Calculated properties

Formula & Space group & Case & Method & Lowest optical phonon at the zone centre (negative if imaginary) [cm⁻¹] \\
\hline
BaAg2GeSSe3 & P1 & -2% uniaxial strain along [100] & DFT-PBEsol & 30.02 \\